Simulation summary

compound & case & theory & ∠(Cl–W–F)_max [deg] & smallest ∠(F–W–F) [deg] & largest fluorine–tungsten–fluorine bond angle [deg] \\
\hline
gaseous WF3Cl3 & name: trichlorotrifluorotungsten & ωB97X-D3(BJ) & 180 & 89 & 178 \\